At the B3LYP-D4/C-PCM level, the first transition state in the aqueous cleavage of the Si-C bond of SiF3-CH3 (a cluster model of a low-k organosilicate) by water (3 further explicit waters, in pure water, associative path; at this point: Si-O forms) shows a Si-C distance (bond to the leaving group) of 1.840 Å, a magnitude of the imaginary frequency of 90 cm-1, a Si-O distance (forming bond) of 2.179 Å and an angle between the forming bond and the bond to the leaving group of 85 degrees.